Calculated properties

At the HSE06 level, a neutral vacant Ti site (VTi) in monoclinic Lu2TiO5 (C2/c) (32-atom cell, from the pure elements) (remark: doubtful: it includes the strain energy of another functional's geometry) shows a formation energy of 16.79 eV.
According to r2SCAN+SOC, a neutral vacant N site (VN) (next to 4 Al) in monoclinic ordered Ga0.5Al1.5NAs (Pm) (32-atom cell, from the pure elements) (remark: doubtful: it includes the strain energy of another functional's geometry) has a formation energy of 4.08 eV.
At the PBEsol level, a neutral Sn self-interstitial (Sn(i)) in trigonal ordered SnS1.5Te0.5 (P3m1) (24-atom cell, from the pure elements) (remark: doubtful: it includes the strain energy of another functional's geometry) shows a formation energy of -0.39 eV.
At the HSE06 level, a neutral N vacancy in Sr4Au2N (I4/mmm) (35-atom cell, from the pure elements) (remark: doubtful: it includes the strain energy of another functional's geometry) shows a formation energy of 1.02 eV.